First-principles data

luzonite Ga3AlAs4 (P-43m), In on Al's site, an ordered alloy
functional: DD-RSH-CAM
stable dopant charge state q (the only one): 0.00 e

ordered Ga0.875Al0.125As (F-43m), Sc-for-Al substitution, atomically ordered alloy
functional: DD-RSH-CAM
stable dopant charge state q (the only one): 0.00 e

Al8SbAs7 (F-43m), Bi on Sb's site, an ordered alloy
functional: r2SCAN with HSE06 band edges
stable dopant charge state q (the only one): 0.00 e

α-GeSe (Pnma), Te-for-Se substitution
functional: r2SCAN+rVV10 with HSE06 band edges
stable dopant charge state q (the only one): 0.00 e

ordered Ga0.75Al0.25P (P-43m), In-for-Al substitution, atomically ordered alloy
functional: DD-RSH-CAM
stable dopant charge state q (the only one): 0.00 e

sphalerite (SZn), O-for-S substitution
functional: DD-RSH-CAM
stable dopant charge state q (the only one): 0.00 e

ordered Ga0.25Al0.75P (P-43m), Y-for-Ga substitution, atomically ordered alloy
functional: DD-RSH-CAM
stable dopant charge state q (the only one): 0.00 e

ordered In0.25Al0.75P (P-43m), Er-for-In substitution, atomically ordered alloy
functional: DD-RSH-CAM
stable dopant charge state q (the only one): 0.00 e

galena (PbS) (Fm-3m), Ca on Pb's site
functional: hybrid DFT (HSE06)
remark: this method missed its lab check
stable dopant charge state q (the only one): 0.00 e

rutile GeO2, Hf-for-Ge substitution
functional: DD-RSH-CAM
remark: a further charge may be stable
stable dopant charge state q (the only one): 0.00 e

BiSbTe3 (P2/m), B-for-Sb substitution, atomically ordered alloy
functional: DD-RSH-CAM
remark: a further charge may be stable; this method missed its lab check
stable dopant charge state q (the only one): 0.00 e